CsI, (001) film, about 8 Å thick, with Tl for the outermost Cs
functional: HSE03
calculated Eg^dir: 3.682 eV

Na3BSeS2 (C2/c, No. 15)
functional: r2SCAN
remark: doubtful
directionally averaged hole effective mass (harmonic mean): 1.738 mₑ

Al2SeS (P-6m2, No. 187)
functional: LDA
calculated largest eigenvalue gap in the neighborhood of the Fermi level: 1.152 eV
calculated gap between the highest occupied and lowest unoccupied levels: 1.152 eV

BaSi2 (Fddd, No. 70)
functional: PBE
calculated band gap Eg: 0.00 eV
experiment: BaSi2 (orthorhombic): band gap = 1.3 eV (polycrystal, resistivity vs temperature)

VIr3 (Pm-3m), (111) surface, 11.0 Å film
functional: PET-MAD-S 1.6 (machine-learned potential)
γ_surf: 2.76 J m-2

HfSnWGeO8 (Imm2)
functional: TPSS
remark: doubtful: it includes the strain energy of another functional's geometry
E_form: -2.11 eV/atom

β-TaNO (P21/c, No. 14), (001) slab, 5.1 Å film
functional: PBE
E_vac − E_VBM: 6.86 eV

PbSb2O6-type CaSb2O6, (11-20) slab, 10.5 Å film
functional: r2SCAN
EA: 5.22 eV

PdNiBiSb (P3m1), (11-20) surface, 4.1 Å film
functional: PBE
workfunction: 4.02 eV

Al4CuRh (I422, No. 97), (100) slab, 5.9 Å film
functional: PBEsol
workfunction: 4.19 eV

La2Y2ScAl3O12 (P-4)
functional: PBEsol
effective mass of electrons: 0.71 mₑ

Ti2SiGe3 (C2), (100) surface, 6.5 Å film
functional: LDA
γ_surf: 1.82 J m-2

LiNiSSe (P3m1), (11-20) surface, 5.2 Å film
functional: PBEsol
electronic DOS in a window of about ±0.2 eV centered on the Fermi energy: 0.703 states/eV per atom

Sb3As (R-3m), neutral As interstitial, under +1.5% of biaxial strain in the (0001) plane, 32-atom cell, As-rich
functional: PET-MAD-S 1.6 (machine-learned potential)
formation energy E_f: 1.23 eV

AlTi (P-6m2, No. 187), (11-20) slab, 5.7 Å film
functional: PBE
electronic DOS in a window of about ±0.2 eV centered on the Fermi energy: 0.654 states/eV per atom

Ru2HfSrSi2 (P4mm, No. 99), neutral Ru_Hf, 24-atom cell, from the pure elements
functional: PBEsol
remark: doubtful: it includes the strain energy of another functional's geometry
formation energy E_f: 2.56 eV

PtRuGeSi (P21, No. 4), (001) slab, 14.8 Å film
functional: r2SCAN
mean nearest-neighbour distance: 2.373 angstrom
distance between the top and bottom atomic planes of the slab: 14.55 angstrom
minimum atomic pair distance r_min: 2.300 angstrom

rhombohedral GeTe, (11-20) slab, 4.2 Å film
functional: RPBE
remark: doubtful: it includes the strain energy of another functional's geometry
γ_surf: 0.05 J m-2

CsCd4As3 (R-3m), neutral Cs vacancy, 32-atom cell, from the pure elements
functional: LDA
remark: doubtful: it includes the strain energy of another functional's geometry
formation energy E_f: 2.31 eV

Bi2Sb2S3Se3 (Cm), neutral Se vacancy (site 2 of 3), 30-atom cell
functional: PBE+D3(BJ)
calculated largest eigenvalue gap in the neighborhood of the Fermi level: 0.441 eV
calculated gap between the highest occupied and lowest unoccupied levels: 0.441 eV

zinc-blende ScN (F-43m), neutral Li interstitial, 32-atom cell
functional: r2SCAN
largest displacement of a host atom: 0.112 angstrom

Al10MoNb (R-3, No. 148), Sn_Al (next to 9 Al and 3 Mo), 1 in 40
functional: rev-vdW-DF2
electronic DOS in a window of about ±0.4 eV centered on the Fermi energy: 0.236 states/eV per atom

Ge7Si3 (R3m)
functional: MACE-MPA-0 (machine-learned potential)
G_VRH: 44.86 GPa
Young's modulus E in the Hill approximation: 112.8 GPa
elastic stiffness c11: 145.1 GPa
elastic stiffness c12: 48.08 GPa
elastic stiffness c13: 38.06 GPa
elastic stiffness c33: 156.5 GPa

ZnCd3MgTe5 (R3m, No. 160)
functional: PBEsol
lattice constant a: 4.521 angstrom
length of lattice vector c: 55.53 angstrom
density: 5.397 g/cc
mean nearest-neighbour distance: 2.749 angstrom
minimum atomic pair distance r_min: 2.633 angstrom